First-principles data

With r²SCAN, we obtain for chlorine incorporated on the oxygen sublattice (next to 1 Al and 3 Ga) in trigonal Al₂InGaO₆ (P3̄m1) (with 16.7% chlorine) (remark: doubtful: the moment doesn't fit the electron count, so bands are partly filled on this k-mesh) a net magnetic moment of the simulation cell (spin only) of 0.815 μ_B and a largest atomic spin magnetic moment of 0.305 μ_B. With r²SCAN, we obtain for a neutral magnesium vacancy defect (site 1 of 2) in tetragonal Mg₂SnSiN₄ (I4̄) (32 atoms/cell) a net magnetic moment of the simulation cell (spin only) of 2 μ_B and a largest atomic spin magnetic moment of 0.343 μ_B. Calculations on a neutral potassium vacancy defect in tetragonal K₂PdCl₄ (P4/mmm) (28 atoms/cell) with TPSS yield a net magnetic moment of the simulation cell (spin only) of 0.998 μ_B and a largest atomic spin magnetic moment of 0.137 μ_B. With r2SCAN+rVV10, we obtain for oxygen incorporated on the chlorine sublattice (next to 1 Ca and 2 Mg) in monoclinic CaMgCl₄ (C2/m) (sublattice concentration 1/24) a net magnetic moment of the simulation cell (spin only) of 1 μ_B and a largest atomic spin magnetic moment of 0.730 μ_B.